MnRe<sub>3</sub>Al<sub>2</sub> [Amm2] by GGA-PBEsol (remark: doubtful: it relaxed to a cell whose proportions differ from the given one's by over 8%) -> longitudinal wave speed c<sub>L</sub> in a polycrystal 5.673 km/s, isotropic aggregate V<sub>S</sub> 3.171 km/s, θ<sub>D</sub> from the mean sound velocity 441.6 K
Cs<sub>3</sub>Ag<sub>3</sub>AsP [R3m] by GGA-PBEsol -> longitudinal wave speed c<sub>L</sub> in a polycrystal 2.458 km/s, isotropic aggregate V<sub>S</sub> 1.214 km/s, θ<sub>D</sub> from the mean sound velocity 129.0 K